First-principles data

| Compound | Space group | System | Theory | Remark | Substitution energy E_sub [eV] |
|---|---|---|---|---|---|
| hexagonal GaV2C | No. 194 | Li_{Ga}, site fraction 1/8 | r²SCAN | - | 1.16 |
| orthorhombic Sn5ZnMg2O8 | No. 25 | Sb_{Mg} (site 2 of 2), site fraction 1/4 | r²SCAN | doubtful: it includes the strain energy of another functional's geometry | 3.86 |
| tetragonal Ti5Te4 | No. 87 | Gd_{Ti} (12-fold site), site fraction 1/15 | MACE-MPA-0 (machine-learned potential) | - | 0.88 |
| hexagonal Al3PAs2 | No. 186 | Ge_{As} (site 1 of 2), site fraction 1/16 | r²SCAN | - | 2.10 |
| monoclinic TaSe3 | No. 11 | Mg_{Ta} (site 2 of 2), site fraction 1/8 | HSE06 | doubtful: it includes the strain energy of another functional's geometry | 2.05 |
| tetragonal ZnCdSi2As4 | No. 82 | Ag_{Cd}, site fraction 1/5 | optB88-vdW | doubtful: it includes the strain energy of another functional's geometry | 1.07 |
| orthorhombic VAlO4 | No. 30 | N_{O} (next to 2 Al and 1 V), site fraction 1/16 | PBEsol | - | 4.78 |
| pyrochlore Ti2Gd2O7 | - | Sr_{Gd}, site fraction 1/8 | r²SCAN | - | 3.88 |